[DFT-r2SCAN] aluminum hydride (AlH3) (Cmcm, No. 63), neutral H vacancy defect (VH) (site 2 of 4), supercell size: 72 atoms: net magnetic moment of the simulation cell (spin only) = 1 Bohr magnetons, maximum spin magnetic moment on a single atom = 0.034 Bohr magnetons
[DFT-PBEsol] ZnIn6SiN8 (P-42m), Al substituting for Si, 1 in 4 (remark: doubtful: the moment doesn't fit the electron count, so bands are partly filled on this k-mesh): net magnetic moment of the simulation cell (spin only) = 1.13 Bohr magnetons, maximum spin magnetic moment on a single atom = 0.060 Bohr magnetons